* hexagonal Pt3 Si2 Sr1 (P6/mmm), same cell size and shape as SrPt₃Ga₂: HSE06 calculated bandgap 0.00 eV
* monoclinic Hf1 O8 Pb1 Sr4 (P2/m), [001], [010] shear strain component = +4.5%: evGW0@PBEsol calculated bandgap 3.31 eV
* tetragonal Pd3 Rh1 Sc4 (P4/mmm): HSE06 calculated bandgap 0.00 eV
* tetragonal Pb4 Se1 Te3 (P4/mmm), +1.5% (110) biaxial strain: HSE06 calculated bandgap 0.81 eV